First-principles data

Q: What does r²SCAN give for F₅LiRbTl (space group C2/c)?
A: The shortest Li–F bond length is 1.90 Å, the shortest Tl–F bond length is 2.16 Å and the shortest Rb–F bond length is 2.69 Å.

Q: What does r²SCAN give for AlBF₂O₃Ra (space group P6₃/m)?
A: The density of states effective mass for electrons is 0.41 m_e, the effective density of states at the conduction band edge at 300 K is 6.7e+18 cm^-3, the energy difference between the first and second conduction bands is 1.72 eV, the hole effective mass is 6.2 m_e, the effective hole mass for density of states calculations is 18 m_e and the valence band effective density of states N_v at 300 K is 2e+21 cm^-3.

Q: What does r²SCAN give for CuGe₄IrLa₂ (space group Amm2) (remark: metallic, and in good metals electrons carry most of the heat)?
A: The bulk/shear modulus ratio is 2.08, the longitudinal elastic wave velocity (v_l) is 4.42 km/s, the v_t is 2.39 km/s, the Debye velocity is 2.67 km/s, the Θ_D is 291 K and the minimum lattice thermal conductivity is 0.68 W m-1 K-1.

Q: What does r²SCAN+U shifted to the HSE06 gap give for NiIn2SnO6 (space group R3)?
A: The photon energy hν at the 1 per micron onset of direct absorption is 3.53 eV, the theoretical onset–gap separation (E_onset − E_gap) is 0.69 eV, the photon energy hν at the 10 per micron onset of direct absorption is 4.32 eV, the α_direct at λ = 589 nm is 0.00 per μm and the photovoltaic efficiency limit of a 0.5 μm film from direct optical transitions is 1.7 %.

Task: estimate the r²SCAN+rVV10 shifted to the HSE06 gap result for Br₆CaInRb (space group P-31c).
Answer: refractive index extrapolated to infinite wavelength 1.76, clamped-ion dielectric permittivity ε(∞) 3.10, index of refraction at 589 nm 1.80, long-wavelength birefringence 0.015, birefringence at 589 nm 0.019 and Abbe value 26

Task: estimate the r²SCAN result for DyH₂O₄Tm (space group Pm).
Answer: a-axis hole effective mass 0.88 m_e, hole effective mass along the b axis 1.4 m_e and hole effective mass perpendicular to the ab plane 16 m_e

Task: estimate the r²SCAN result for Hf2Ir3Pt3 (space group Pmmm).
Answer: shear modulus G 154 GPa, Young's modulus E 389 GPa, Poisson ratio 0.27, mass density 20.2 g/cm3, B 277 GPa and elastic anisotropy (universal index) 0.26

Task: estimate the r²SCAN result for Pb2CoPaS5 (space group Cmc21).
Answer: electric field gradient V_zz at Co -2.42 ×10²¹ V/m², (V_xx − V_yy)/V_zz at the Co site 0.98, magnitude of C_Q(Co) 24.5 MHz and highest ν_NQR(Co) 4.72 MHz

Q: What does r²SCAN give for Rh₅Sc₂Si₂Zr (space group P4/mbm)?
A: The electric field gradient V_zz at Sc is -1.14 ×10²¹ V/m², the (V_xx − V_yy)/V_zz at the Sc site is 0.87, the magnitude of C_Q(Sc) is 6.05 MHz, the highest ν_NQR(Sc) is 1.19 MHz, the electric field gradient V_zz at Zr is -1.27 ×10²¹ V/m² and the (V_xx − V_yy)/V_zz at the Zr site is 0.00.

Task: estimate the r²SCAN result for LaNi3Pt2 (space group Cmmm).
Answer: average Bader volume per La atom 19.4 Å^3, average Bader volume per Ni atom 11.9 Å^3 and average Bader volume per Pt atom 20.0 Å^3

Q: What does r²SCAN give for Li4Cu2GaGe (space group P-4m2)?
A: The T_vis of a 10 nm film is 69 %, the spectral width of the hyperbolic regime is 0.00 eV and the average interband ε₂ between 800 and 2500 nm is 33.

Task: estimate the r²SCAN result for OS₂Tm₂ (space group P2₁/c).
Answer: bulk/shear modulus ratio 2.06, longitudinal elastic wave velocity (v_l) 4.76 km/s, v_t 2.58 km/s, Debye velocity 2.88 km/s, Θ_D 326 K and minimum lattice thermal conductivity 0.79 W m-1 K-1

Task: estimate the r²SCAN result for As₃Rh₄Si (space group Pm).
Answer: C46 -0.5 GPa

Q: What does r²SCAN give for BaCr2S3 (space group Cmcm)?
A: The resistivity–mean free path product along the worst axis is 279 ×10⁻¹⁶ Ω m².

Task: estimate the r²SCAN result for N₆Np₂Ra₃ (space group I4/mmm).
Answer: Np-site μ_spin magnitude (incl. SOC) 1.19 μB

Task: estimate the r²SCAN result for CSiV₃ (space group Cmcm).
Answer: spectral width of the hyperbolic regime 0.00 eV and average interband ε₂ between 800 and 2500 nm 45

Task: estimate the r²SCAN result for Cr₃Ga₂V₃ (space group R32).
Answer: average Bader volume per V atom 12.2 Å^3, average Bader volume per Cr atom 13.4 Å^3 and average Bader volume per Ga atom 17.2 Å^3

Task: estimate the r²SCAN result for ScMn6Ge6 (space group Immm).
Answer: average Bader volume per Sc atom 10.9 Å^3, average Bader volume per Mn atom 11.6 Å^3 and average Bader volume per Ge atom 17.2 Å^3

Q: What does r²SCAN give for IrAu2Zn8 (space group Immm)?
A: The avg. Bader charge (Ir) is -1.14 e, the avg. Bader charge (Au) is -0.95 e and the avg. Bader charge (Zn) is 0.38 e.

Q: What does r²SCAN give for AgCu₄Sn (space group F-43m)?
A: The mean atomic volume is 14.2 Å3/atom.

Q: What does r²SCAN give for B₂Fe₅Ge (space group I4/mcm)?
A: The mean atomic volume is 10.3 Å3/atom.

Q: What does r²SCAN+rVV10 give for LuOAt (space group P4/nmm)?
A: The average Bader volume per Lu atom is 13.4 Å^3, the average Bader volume per O atom is 12.5 Å^3 and the average Bader volume per At atom is 45.3 Å^3.

Q: What does r²SCAN give for AgInPtRh (space group F-43m)?
A: The Rh 4d orbital occupancy per atom is 8.6, the Rh 4d-band center vs. E_F (occupied states) is -1.65 eV, the Pt 5d orbital occupancy per atom is 9.1, the Pt 5d-band center vs. E_F (occupied states) is -2.89 eV, the Ag 4d orbital occupancy per atom is 9.8 and the Ag 4d-band center vs. E_F (occupied states) is -4.49 eV.

Q: What does r²SCAN+rVV10 give for F₂OZr (space group Pca2₁)?
A: The formation enthalpy is -3.93 eV atom⁻¹.

Q: What does r²SCAN+rVV10 give for AsAu₂Ba₂Sb (space group P-6m2)?
A: The real permittivity ε′ at 633 nm is 15 and the ε_2 at 633 nm is 16.

Q: What does r²SCAN+rVV10 give for HgNpO₈S₂ (space group P-3m1)?
A: The density of states effective mass for electrons is 9.6 m_e, the effective density of states at the conduction band edge at 300 K is 7.4e+20 cm^-3, the splitting between the lowest CB and the next like-spin CB is 0.04 eV, the hole effective mass is 4.5 m_e, the effective hole mass for density of states calculations is 6.0 m_e and the valence band effective density of states N_v at 300 K is 3.6e+20 cm^-3.

Q: What does r²SCAN give for InPd₈Sb₂ (space group C2/m)?
A: The C11 is 165 GPa, the C12 is 117 GPa, the C13 is 106 GPa, the C22 is 179 GPa, the C23 is 133 GPa and the C33 is 220 GPa.

Task: estimate the HSE06 result for CsPdRbSe₂ (space group Imm2).
Answer: theoretical band-gap energy 1.82 eV

Task: estimate the r²SCAN result for InPt₁₂Sn₃ (space group P4/mmm).
Answer: mean atomic volume 16.3 Å3/atom

Task: estimate the r²SCAN result for C14 Laves phase Fe₂Ta.
Answer: electric field gradient V_zz at Ta -0.26 ×10²¹ V/m², (V_xx − V_yy)/V_zz at the Ta site 0.00, magnitude of C_Q(Ta) 19.9 MHz and highest ν_NQR(Ta) 4.27 MHz

Q: What does r²SCAN+rVV10 give for AtBrGe (space group P3m1)?
A: The formation enthalpy is -0.35 eV atom⁻¹.

Q: What does r²SCAN+rVV10 give for H₂IKSe (space group Pmma)?
A: The magnitude of C_Q(I) is 31.6 MHz and the highest ν_NQR(I) is 8.88 MHz.